DFT results

At the BLYP level, the (110) surface of zinc-blende AlAs in F-43m (8.1 Å film) shows a CBM depth below vacuum of 3.83 eV. Measurements on AlAs (F-43m) find an electron affinity of 3.5 eV (300 K).
According to HSE, the (11-20) surface of AlB3N4 in P3m1 (6.8 Å film) has a CBM depth below vacuum of 2.75 eV.
According to HSEsol, a 2D sheet of CdI2-type stannic selenide (4 layers) has a CBM depth below vacuum of 5.25 eV. Measurements on SnSe2 (P-3m1) find an electron affinity of 5.18 eV (n-type).
At the GGA-PBEsol level, the (110) surface of clausthalite (lead monoselenide) (8.6 Å film) shows a CBM depth below vacuum of 3.74 eV. In the lab, PbSe (Fm-3m) shows an electron affinity of 4.2 eV.